According to PBEsol at r2SCAN's lattice, the B(Si)-S(O) complex in α-quartz SiO2 (charge 0, C1 symmetry, local vibrational mode: the 3rd highest of 4, in a phonon gap) (remark: its lab check passed, but had no case like this) has an ω_harm of 910 cm-1.

According to PBEsol, the band of the antisymmetric Si-Cl stretch of Cl bonded to Si (one mode per cell) at the reacting site after the step Si-H* + Si(nPr)Cl3 → Si-Si(nPr)Cl2* + HCl on Si(100)-(2×1), with one H on each dimer atom (1.2 nm² cell) (remark: the product may have lower forms) has a harmonic vibrational wavenumber ν̃ of 537 cm-1.